At the HSE06 on r2SCAN geometries level, a Zn atom (bonded to 4 O at 1.87 to 2.13 Å) in amorphous InGaZnO4 of low density (5.53 g/cm³) (defect-free, quenched sample 3) (remark: such values missed their lab check; a learned potential made the glass) shows a QCC C_Q for Zn-67 of 24.6 MHz.